{"formula": "bare Co(0001)", "case": "Cl atom (in Cl3Mo; bonded to Mo, and to Co of the surface; one of 2 alike) of the adsorbed product of the step MoCl4* → MoCl3* + Cl* (earlier: MoCl5 dissociates at its bond to Cl), coverage 1.19 per nm²", "xc": "r²SCAN+rVV10", "remark": "the product may have lower forms", "Cl-Mo bond distance [Å]": 2.34, "Cl(adsorbate)-Co(surface) bond distance [Å]": 2.44, "height h above the top non-H atom of the adsorbate-free slab [Å]": 2.6}
{"formula": "α-cristobalite SiO2(101) with 4.9 single silanols per nm²", "case": "Cl atom (in CH3Cl3MoO; bonded to Mo; accepting an H bond from O; one of 3 alike) of the adsorbed product of the step O-MoCl4* + MeOH → O-MoCl3(OMe)* + HCl (earlier: MoCl5 binds at O-H and loses Cl as HCl), coverage 0.61 per nm²", "xc": "r²SCAN+rVV10", "remark": "the product may have lower forms", "Cl-Mo bond distance [Å]": 2.36, "acceptor···H separation in the H bond accepted from O–H [Å]": 2.12, "height h above the top non-H atom of the adsorbate-free slab [Å]": 1.4}